We ran RPBE on r2SCAN+rVV10 geometries on a wurtzite-phase Al₀.₆₇Sc₀.₃₃N(0001) layer between two molybdenum (110) contacts held at the same potential (8 cation planes thick, ordered alloy with zigzag chains of the rarer cation, bcc Mo strained to fit the film, abrupt single-domain model, with Al in place of all the outermost cations at its top interface) (remark: not checked against measurements) and found that its change in mean electron barrier of both interfaces on polarization reversal (P_up − P_down) is -0.07 eV and its net energy change on reversing the polarization from down to up is 0.04 J/m^2.
When a short-circuited TiN(111)/Al₀.₆₇Sc₀.₃₃N(0001)/TiN(111) capacitor with a wurtzite film and Ti-terminated electrodes (8 cation planes thick, ordered alloy with zigzag chains of the rarer cation, rock-salt TiN strained to fit the film, abrupt single-domain model, with Al in place of all the outermost cations at its top interface) is calculated with TASK on r2SCAN+rVV10 geometries (remark: not checked against measurements; the electrode is strained by up to 5.6%), the change in mean electron barrier of both interfaces on polarization reversal (P_up − P_down) is -0.12 eV.
When (111)-oriented polar orthorhombic HfO₂ (space group Pca2_1) between short-circuited (0001)-oriented ruthenium electrodes (6 cation planes thick, hcp Ru strained to fit the film, abrupt single-domain model, polarization counted from cubic fluorite, with 1/2 F added for each outermost cation at its top interface) is calculated with LDA on r2SCAN+rVV10 geometries (remark: not checked against measurements), the change in mean electron barrier of both interfaces on polarization reversal (P_up − P_down) is -0.24 eV and the net energy change on reversing the polarization from down to up is -0.34 J/m^2.
We ran TASK on r2SCAN+rVV10 geometries on a shorted capacitor of polar (Pca21) ZrO2 (111) between Ru(0001) electrodes (6 cation planes thick, hcp Ru strained to fit the film, abrupt single-domain model, polarization counted from cubic fluorite, with 1/2 N added for each outermost cation at its top interface) (remark: not checked against measurements) and found that its change in mean electron barrier of both interfaces on polarization reversal (P_up − P_down) is -0.04 eV.